DFT results

* C21H15NO3 [P-1, #2]: r2SCAN+rVV10 me* 43.00 m_0
* NaYGe2Br8 [P-1, #2]: r2SCAN+rVV10 me* 0.61 m_0
* LaBiS3 [P2_1/c, #14]: r2SCAN+rVV10 me* 1.30 m_0
* Rb2NaMnF6 [I4/mmm, #139]: r2SCAN+U me* 5.40 m_0